Crystal & Symmetry & Functional & Result \\
\hline
Pb2PaBr8 & C2/m & r2SCAN+rVV10 & occupation n_4p per Br atom 5.3; barycentre of the filled part of the Br 4p band referenced to the valence band edge Ev -3.31 eV \\
Zn2Ti2SnO7 & Cmc2_1 & r²SCAN & occupation n_5p per Sn atom 1.0; barycentre of the filled part of the Sn 5p band referenced to the valence band edge Ev -3.61 eV; occupation n_2p per O atom 5.0; barycentre of the filled part of the O 2p band referenced to the valence band edge Ev -3.39 eV \\
K3AcAs2S8 & C2/c & r2SCAN+rVV10 & occupation n_3p per K atom 6.0; barycentre of the filled part of the K 3p band referenced to the valence band edge Ev -12.77 eV; occupation n_6d per Ac atom 1.8; occupation n_5f per Ac atom 0.4; barycentre of the filled part of the Ac 5f band referenced to the valence band edge Ev -2.00 eV; occupation n_4s per As atom 1.4 \\
Mn3VCl8 & R-3m & r2SCAN+U+rVV10 & occupation n_3d per Mn atom 5.2; barycentre of the filled part of the Mn 3d band referenced to the valence band edge Ev -3.82 eV; occupation n_3d per V atom 3.6; barycentre of the filled part of the V 3d band referenced to the valence band edge Ev -0.80 eV; occupation n_3p per Cl atom 5.6; barycentre of the filled part of the Cl 3p band referenced to the valence band edge Ev -3.70 eV \\
Ba5Mg4Ag4 & I4/m & r²SCAN & occupation n_5p per Ba atom 6.0; occupied Ba 5p band center relative to the Fermi level -14.37 eV; occupation n_4d per Ag atom 9.9; occupied Ag 4d band center relative to the Fermi level -4.92 eV \\
RbTlMo2O8 & P-3m1 & r²SCAN & occupation n_4p per Rb atom 6.0; barycentre of the filled part of the Rb 4p band referenced to the valence band edge Ev -7.79 eV; occupation n_6s per Tl atom 0.7; barycentre of the filled part of the Tl 6s band referenced to the valence band edge Ev -5.62 eV; occupation n_6p per Tl atom 0.6; barycentre of the filled part of the Tl 6p band referenced to the valence band edge Ev -3.40 eV \\
Ag2Au3S3 & C2 & r2SCAN+rVV10 & occupation n_4d per Ag atom 9.8; occupied Ag 4d band center relative to the Fermi level -3.83 eV; occupation n_5d per Au atom 9.5; occupied Au 5d band center relative to the Fermi level -3.72 eV; occupation n_3p per S atom 4.7; occupied S 3p band center relative to the Fermi level -3.64 eV \\
Mn(SO4)2·2H2O & P-1 & r2SCAN+U+rVV10 & occupation n_2p per O atom 4.9; barycentre of the filled part of the O 2p band referenced to the valence band edge Ev -3.22 eV \\
Zr6PdGe2 & P-62m & r²SCAN & occupation n_4p per Ge atom 3.1; occupied Ge 4p band center relative to the Fermi level -2.57 eV \\
TlCu2Se2 & I4/mmm & r²SCAN & occupation n_6s per Tl atom 1.9; occupied Tl 6s band center relative to the Fermi level -5.14 eV; occupation n_6p per Tl atom 1.0; occupation n_3d per Cu atom 9.7; occupied Cu 3d band center relative to the Fermi level -2.47 eV; occupation n_4p per Se atom 4.7 \\
La2MgIr3Ge4 & P-4m2 & r²SCAN & occupation n_5d per La atom 2.2; occupied La 5d band center relative to the Fermi level -2.62 eV; occupation n_4f per La atom 0.2; occupied La 4f band center relative to the Fermi level -1.86 eV; occupation n_5d per Ir atom 8.1; occupied Ir 5d band center relative to the Fermi level -2.71 eV \\
Mn3CoAs4 & P2/m & r²SCAN & occupation n_3d per Mn atom 5.5; occupied Mn 3d band center relative to the Fermi level -3.44 eV; occupation n_3d per Co atom 7.9; occupied Co 3d band center relative to the Fermi level -2.08 eV; occupation n_4s per As atom 1.8; occupied As 4s band center relative to the Fermi level -11.51 eV \\
BaLa5Te6 & C2/m & r2SCAN+rVV10 & occupation n_5p per Ba atom 6.0; occupied Ba 5p band center relative to the Fermi level -14.45 eV; occupation n_5d per La atom 2.2; occupation n_4f per La atom 0.2; occupied La 4f band center relative to the Fermi level -2.06 eV; occupation n_5s per Te atom 1.6 \\
LaRuIn5 & P4/mmm & r²SCAN & occupation n_5d per La atom 2.5; occupied La 5d band center relative to the Fermi level -2.18 eV; occupation n_4f per La atom 0.1; occupied La 4f band center relative to the Fermi level -1.25 eV; occupation n_4d per Ru atom 7.6; occupied Ru 4d band center relative to the Fermi level -1.70 eV \\
C6H8AgBF4N4 & P-1 & r2SCAN+rVV10 & occupation n_2p per N atom 3.4; barycentre of the filled part of the N 2p band referenced to the valence band edge Ev -5.89 eV; occupation n_1s per H atom 0.6; barycentre of the filled part of the H 1s band referenced to the valence band edge Ev -7.48 eV; occupation n_2p per F atom 5.6; barycentre of the filled part of the F 2p band referenced to the valence band edge Ev -5.18 eV \\
SnV6O12 & R-3 & r2SCAN+U & occupation n_2p per O atom 5.0; occupied O 2p band center relative to the Fermi level -4.58 eV \\
ScAu4Zn3 & P4/mmm & r²SCAN & occupation n_3d per Sc atom 2.0; occupied Sc 3d band center relative to the Fermi level -2.79 eV; occupation n_5d per Au atom 9.7; occupied Au 5d band center relative to the Fermi level -5.10 eV; occupation n_3d per Zn atom 10; occupied Zn 3d band center relative to the Fermi level -7.79 eV \\
SrPdCuAs2 & P4/nmm & r²SCAN & occupation n_4d per Pd atom 9.2; occupied Pd 4d band center relative to the Fermi level -3.69 eV; occupation n_3d per Cu atom 9.8; occupied Cu 3d band center relative to the Fermi level -2.90 eV; occupation n_4s per As atom 1.7; occupied As 4s band center relative to the Fermi level -11.18 eV \\
Bi3Pt3O11 & Pn-3 & r²SCAN & occupation n_6s per Bi atom 1.8; occupied Bi 6s band center relative to the Fermi level -9.43 eV; occupation n_6p per Bi atom 1.3; occupied Bi 6p band center relative to the Fermi level -4.67 eV; occupation n_5d per Pt atom 7.6; occupied Pt 5d band center relative to the Fermi level -4.42 eV \\
Pd4Cu3Sb & Pmma & r²SCAN & occupation n_5p per Sb atom 3.3; occupied Sb 5p band center relative to the Fermi level -4.96 eV \\
NdNi2As2 & P4/nmm & r²SCAN & occupation n_5d per Nd atom 2.4; occupation n_3d per Ni atom 8.9; occupied Ni 3d band center relative to the Fermi level -2.15 eV; occupation n_4s per As atom 1.6; occupied As 4s band center relative to the Fermi level -11.90 eV; occupation n_4p per As atom 3.7 \\
Sb8S3 & R-3m & r2SCAN+rVV10 & occupation n_5s per Sb atom 1.8; occupied Sb 5s band center relative to the Fermi level -9.28 eV; occupation n_5p per Sb atom 3.0; occupied Sb 5p band center relative to the Fermi level -3.69 eV; occupation n_3p per S atom 4.6; occupied S 3p band center relative to the Fermi level -3.91 eV \\
C6H5Cl3Se & P-1 & r2SCAN+rVV10 & occupation n_2p per C atom 3.1; occupation n_1s per H atom 0.7; barycentre of the filled part of the H 1s band referenced to the valence band edge Ev -5.17 eV; occupation n_4p per Se atom 3.1; occupation n_3p per Cl atom 5.3; barycentre of the filled part of the Cl 3p band referenced to the valence band edge Ev -2.04 eV \\
Ba2GdRuO6 & Fm-3m & r²SCAN & occupation n_4d per Ru atom 5.5; barycentre of the filled part of the Ru 4d band referenced to the valence band edge Ev -4.18 eV; occupation n_2p per O atom 5.0; barycentre of the filled part of the O 2p band referenced to the valence band edge Ev -2.54 eV \\